crystal  case  method  remark  result
pristine Si(001)(2×1)  reaction AlCl3(g) → AlCl2* + Cl* (dissociative adsorption; the two halves go to the two atoms of one dimer) at whichever two nearby dimer atoms give the lowest path (bare Si and bare Si), periodic cell with a 2.36 nm² cross section  rev-vdW-DF2//r2SCAN+rVV10  r2SCAN+rVV10 missed its lab check on barriers; the saddle may be that of another motion  activation energy E_a measured from the adsorbed state 0.25 eV; ΔE‡ relative to separated reactants -1.82 eV; backward energy barrier 0.03 eV
(10-10) α-quartz SiO2 bearing 7.6 vicinal OH groups per nm²  etch step (*O)SiF3 + H2O(g) → *OH + SiF3(OH)(g) (H2O breaking the last Si-O back bond; once the site has reacted with 2 HF), periodic slab with a lateral area of 1.31 nm²  r2SCAN+rVV10  this method missed its lab check on barriers  E_a (from the adsorbed state) 1.28 eV; E(TS) − E(separated reactants) 0.52 eV; reverse barrier from the adsorbed products 1.16 eV
hydroxylated α-Al2O3(0001) surface (15.3 bridging OH nm⁻²)  reaction (O)2AlEt* + H2O → (O)2Al(OH)* + C2H6 (co-reactant's ligand exchange; following O-H* + AlEt3 → O-AlEt2* + C2H6 and then O-H* + O-AlEt2* → (O)2AlEt* + C2H6; the grafted Al is bonded to two O and one OH of the surface), 1.37 nm² slab cell  rev-vdW-DF2//r2SCAN+rVV10  r2SCAN+rVV10 missed its lab check on barriers  E_a from the adsorbed state 1.02 eV; apparent activation energy (TS relative to the separated reactants) 0.40 eV; reverse barrier from the adsorbed products 2.12 eV